Computed values

According to RPBE, titanium-site cobalt in TiSi₂ (space group Fddd) (with a the shortest axis and c the longest) (remark: not checked against measurements) has a formation energy relative to the most stable Co site in the extreme Ti-rich limit, where a native defect has zero formation energy of 1.14 eV, a formation energy relative to the most stable Co site in the extreme Si-rich limit, where a native defect has zero formation energy of 0.00 eV and a formation energy relative to the most stable Co site, at the midpoint of the chemical potential range of 0.00 eV.
According to r²SCAN, copper-site cobalt in CuAl (space group C2/m) (the 4i Cu site whose nearest neighbor is Al at 2.38 Å, cell with β = 125°) (remark: not checked against measurements) has a formation energy relative to the most stable Co site in the extreme Cu-rich limit, where a native defect has zero formation energy of 0.00 eV, a formation energy relative to the most stable Co site in the extreme Al-rich limit, where a native defect has zero formation energy of 0.00 eV and a formation energy relative to the most stable Co site, at the midpoint of the chemical potential range of 0.00 eV.